compound & case & method & remark & zero-phonon line for electron capture in charge state +2 [eV] & lattice reorganization energy λ (e⁻ capture, initial q = +2) [eV] & mean phonon energy E$_{ph}$ for capture of an electron by the +2 charge state [meV] & classical barrier for nonradiative electron capture in the +2 charge state [eV] & PL peak position for radiative electron capture by the +2 charge state [eV] & 300 K emission peak width (FWHM) for capture of a CBM electron by the +2 charge state [eV] \\
\hline
monoclinic hafnia & Ag interstitial & DD-RSH-CAM & a lower state may be missing; the carriers may be the host's own; this method missed its lab check on levels & 4.65 & 1.53 & 63 & 1.59 & 3.12 & 0.80 \\